EtOH adsorbed on AlN(10-10), with one NH2 on each top Al and one H on each top N, coverage 1.08 per nm², intact
functional: ωB97M-V//r2SCAN+rVV10
remark: not checked against measurements
ΔE_ads (negative means binding): -0.58 eV

protonolysis reaction IrHF5(g) + H2(g) → IrH2F4(g) + HF(g)
functional: CCSD(T)//ωB97X-D3(BJ)
remark: the same calculation in ωB97M-V missed its lab check on activation energies; one step's saddle wasn't found in DFT; a far lower saddle may exist; strong spin-orbit coupling is left out; its basis overbinds saddles with such heavy atoms, so the barrier is probably too low
transition-state enthalpy at 298 K relative to the separated reactants, doublet path, step 1 of 2: 172.9 kJ mol⁻¹

decomposition of surface-bound CH3CH2I to surface-bound CH2CH2I and H on Rh(111) with 9.9 coadsorbed F atoms per nm², 1.01 nm² cell
functional: RPBE//rev-vdW-DF2
remark: the barrier may be too high, as the path starts above the reactants' lowest state
activation barrier relative to the adsorbed reactant: 1.56 eV
activation energy of the reverse reaction from the separately adsorbed products: 0.57 eV
ΔΔE_TS (covered − clean, each vs. gas phase): 1.09 eV

Si(110) with an overlayer of SiO2, added O atom (bonded to 2 Si at 1.62 Å with an angle of 136°; 0.3 Å into the Si from the interface) at interstitial O (charge 0; 0.3 Å into the Si from the interface) in a stack
functional: HSE06 hybrid DFT
remark: one small model of the interface
net charge on O from ground-state IAO population analysis: -0.89 e

an As vacancy near the interface of HfO2 on Ga-terminated GaAs(001), 4.7 Å into the GaAs from interface 1, the upper cation-terminated (001) face of GaAs against HfO2, at a site bonded to 4 Ga
functional: HISS
remark: one site in one model; a metastable level in HSE06; not converged with the cell's size; the same calculation in HSE06 missed its lab check
0/-1 CTL relative to the GaAs VBM: 0.94 eV

third intermediate in the aqueous cleavage of the B-N bond of B(NH2)(OH)-NHB(NH2)2 (a cluster model of boron nitride) by HF, 3 further explicit waters, etchant at 1 mol/L, associative path; at this point: adduct
functional: B3LYP-D4/C-PCM
d(B–N) for the bond to the leaving group: 1.623 Å
B-F bond length (entering group): 1.448 Å
angle of the new bond relative to the bond to the leaving group: 104 °

interstitial Ni atom in normal-density a-SiO2 generated by bond switching, charge +1, mean over cells
functional: r2SCAN meta-GGA
remark: not checked against measurements; the glass is a bond-switching model
E_m for migration 10 Å away from the lowest-energy site: 0.85 eV

amorphous In-Ga-Zn-O (In:Ga:Zn = 1:1:2), O atom (bonded to 1 Ga and 3 Zn at 1.88 to 2.08 Å), defect-free, quenched sample 8
functional: LAK on r2SCAN geometries
remark: such values missed their lab check; a learned potential made the glass
NQCC C_Q for ¹⁷O: -3.99 MHz